Calculations on a V_As^0 center in ordered InSb0.25As0.75 (P-43m) (supercell size: 32 atoms) with DFT-PBEsol (remark: doubtful) yield a net spin magnetic moment per cell of 0.311 Bohr magnetons and a maximum spin magnetic moment on a single atom of 0.011 Bohr magnetons.
With DFT (LDA), we obtain for a V_Ge^0 center (site 6 of 7) in ordered Ge0.875Sn0.125 (Pmn21) (supercell size: 32 atoms) a calculated highest occupied to lowest unoccupied eigenvalue gap of 0.000 eV.
Calculations on Sn3S2Se3Te (Cm) with PBE+D3(BJ) yield a V/N of 25.8 Å³ per atom.
Calculations on YAl2InN4 (Cmmm) with revTPSS (remark: doubtful) yield an orientationally averaged effective hole mass (harmonic average) of 0.590 m0.
With DFT-PBEsol, we obtain for the (111) surface of Pt (20.6 Å thin film) a DOS near EF (about ±0.2 eV) of 1.938 states/eV per atom.
With DFT-PBEsol, we obtain for the (11-20) surface of Mg2AsI (R3m) (8.8 Å thin film) an average nearest-neighbor distance of 2.590 Å, a vertical distance between the film's topmost and bottommost nuclei of 7.415 Å and a shortest interatomic distance of 2.454 Å.
Calculations on the (11-20) surface of Co2Al (P-3m1) (4.0 Å thin film) with DFT-PBEsol yield an E_surf of 2.31 J/m².
With PET-OMat-S (machine-learned potential), we obtain for a neutral Si vacancy (site 4 of 4) in Ge2Si (P3m1) (36-atom cell, Si-rich) an E_form of 2.71 eV.